{"compound": "Nb₂As₃", "space_group": "C2/m", "method": "PBEsol", "first-shell ⟨d⟩ at the Nb site [Å]": 2.822}
{"compound": "beta-NaS", "space_group": "P63/mmc", "method": "r²SCAN", "effective mass of electrons [m0]": 0.51}
{"compound": "PbSi₇C₅Ge₃", "space_group": "Pm", "method": "PBEsol", "N(E) within ~0.4 eV of EF [states/eV per atom]": 0.199}
{"compound": "HfSnSe₄", "space_group": "Cmmm", "method": "PBEsol", "N(E) within ~0.2 eV of EF [states/eV per atom]": 0.183}
{"compound": "AlGa₃As₄", "space_group": "R3m", "method": "PBE", "effective mass of electrons [m0]": 0.02}
{"compound": "Cd₅PbSe₆", "space_group": "P3m1", "method": "HSE06+D3(BJ)", "calculated band gap [eV]": 1.6}
{"compound": "CuAgCo₂", "space_group": "P2/m", "system": "biaxial ε∥ = +1.5%, (001) plane", "method": "EAM (force field)", "E(ε) − E(0) [meV atom⁻¹]": 4.329, "mean in-plane stress (negative in compression) [GPa]": 3.425}
{"compound": "Fe₃Si", "space_group": "Pm3̄m", "method": "PBEsol", "ΔEf [eV per atom]": -0.3, "measured": "Fe3Si (Fm-3m): formation enthalpy -94.13 kJ/mol"}